1. Sc2Cu3YS6 (space group #62): r2SCAN magnetic moment 0.00 μB/atom
2. Ge2AsSe (space group #166): G0W0@r2SCAN G0W0 quasiparticle lifetime of electrons 2 eV above the Fermi level 16.4 fs, single-shot GW inelastic MFP of excited electrons at 2 eV 19.2 nm, single-shot GW inelastic MFP of excited electrons at 5 eV 2.9 nm, inelastic lifetime τ of 2 eV holes in the G0W0 approximation 8.8 fs, G0W0 hole inelastic mean free path at 2 eV 8.7 nm
3. monoclinic titanium monoxide (101) surface: r2SCAN work function 2.73 eV [expt.: TiO (phase not stated): work function = 4.7 eV (photoemission spectroscopy)]
4. niobium oxynitride (NbON) (space group #29): r2SCAN+rVV10 formation energy per atom -2.01 eV/atom
5. AlGaSi2As2 (space group #186): r2SCAN+rVV10 bulk modulus B 82 GPa
6. Ti2CoCaO6 (space group #137): r2SCAN+U computed VBM–CBM gap 2.02 eV
7. trivanadium heptoxide (V3O7) (space group #15): r2SCAN+U bulk modulus B 83 GPa
8. Si6Sb3As (space group R3m): HSE06+D3 computed VBM–CBM gap 0.21 eV
9. manganese aluminum germanide (MnAlGe) (space group #44): r2SCAN shear elastic modulus 67 GPa, E 159 GPa
10. SnNi2Sc2Te (100) surface (space group #115), no spin: r2SCAN+rVV10 (remark: may be polar) surface energy per unit area 1.67 J m-2
11. YScSi2O4N2 (space group Pbca): r2SCAN magnetic moment 0.00 μB/atom
12. GaZn3Mo2 (space group #194): r2SCAN density 9.14 g/cc, energy above the convex hull of competing phases 82 meV atom⁻¹, cohesion energy 3.12 eV/atom, electronic DOS g(EF) 0.38 per eV per atom
13. Ir2Si3S3 (space group #148): r2SCAN+rVV10 magnetic moment 0.00 μB/atom
14. TiY2N3 (space group #194): r2SCAN shear elastic modulus 111 GPa, E 280 GPa
15. Tl2In3Ga3Te14 (space group I-4): HSE06 computed VBM–CBM gap 1.32 eV
16. U8TiMo2Ru (space group Pmmm): LDA shear elastic modulus 112 GPa, E 283 GPa
17. AlMgKAs2 (space group #10): HSE06 computed VBM–CBM gap 1.70 eV
18. MgSc5B4N4 (space group #166): PBEsol e-ph-limited resistivity at room temperature, minimised over current direction 19.93 μΩ·cm, resistivity anisotropy ρ_max/ρ_min 69.41, phonon-limited electrical resistivity at 77 K from the Ziman formula 0.83 μΩ·cm, phonon-limited temperature coefficient of resistivity α (300 K) 0.553 % per K, electron momentum relaxation time at room temperature (Drude model) 27.2 fs, plasma frequency (PBEsol) 2.46 eV
19. V3B8 (11-3) surface (space group #12): PBEsol work function 4.74 eV
20. ZnSc3N (space group #221): PBEsol shear elastic modulus 86 GPa, E 205 GPa
21. Sc3O4 (space group #227): r2SCAN photon-energy span of the optically clear window above the lowest-lying plasmon mode 3.59 eV, width of the spectral range with hyperbolic behavior 0.00 eV, chroma √(a*² + b*²) 45, L* 22, a* (redness/greenness) 45, CIELAB b* -4
22. Fe2Co3Al (space group P-3m1): r2SCAN density 7.66 g/cc, energy above the convex hull of competing phases -2 meV atom⁻¹, cohesion energy 4.86 eV/atom, electronic DOS g(EF) 0.15 per eV per atom
23. Na7Ge3Se7 (space group #2): r2SCAN+rVV10 density 3.67 g/cc, energy above the convex hull of competing phases 26 meV atom⁻¹, cohesion energy 3.25 eV/atom
24. HfAs2O7 (space group P21/c): G0W0@r2SCAN (with r2SCAN's spin-orbit coupling added) computed spin-orbit-corrected G0W0 minimum direct gap 7.48 eV, computed G₀W₀+SOC gap difference Eg(direct) − Eg(fundamental) 0.00 eV